Simulation summary

According to TASK, Pb4S2SeTe (space group R3m) has a directionally averaged hole effective mass (harmonic mean) of 0.161 mₑ. At the r2SCAN meta-GGA level, ordered KAlSe1.5Te0.5 (space group C2, monoclinic) shows a directionally averaged hole effective mass (harmonic mean) of 0.773 mₑ. At the optPBE-vdW level, KLiTe (space group P-6m2) (remark: doubtful) shows a directionally averaged hole effective mass (harmonic mean) of 0.778 mₑ. At the HLE17 level, Ba2CaSnTe4 (space group P2/m, monoclinic) (remark: doubtful) shows a directionally averaged hole effective mass (harmonic mean) of 0.698 mₑ. At the DFT-LDA level, KRbLaYTe2S2 (space group P2/m, monoclinic) shows a directionally averaged hole effective mass (harmonic mean) of 0.364 mₑ. According to r2SCAN+D3(BJ), AsGaO2S (space group P4mm, tetragonal) has a directionally averaged hole effective mass (harmonic mean) of 0.560 mₑ. According to optB86b-vdW, Mg2ZnN2 (space group C2/m, monoclinic) (remark: doubtful) has a directionally averaged hole effective mass (harmonic mean) of 0.453 mₑ. According to vdW-DF-cx, Sr2TlInCl6 (space group R3, rhombohedral) has a directionally averaged hole effective mass (harmonic mean) of 4.870 mₑ. At the mBJ level, KInO2 (space group P-3m1) (remark: doubtful) shows a directionally averaged hole effective mass (harmonic mean) of 1.868 mₑ. According to r2SCAN meta-GGA, Mg4Ta2O9 (space group P6_3/m, hexagonal) (remark: doubtful) has a directionally averaged hole effective mass (harmonic mean) of 2.355 mₑ. At the BEEF-vdW level, InPCl6 (space group P312, trigonal) shows a directionally averaged hole effective mass (harmonic mean) of 3.411 mₑ. According to r2SCAN meta-GGA, CsK2Au3Bi2 (space group R-3m, rhombohedral) has a directionally averaged hole effective mass (harmonic mean) of 0.320 mₑ.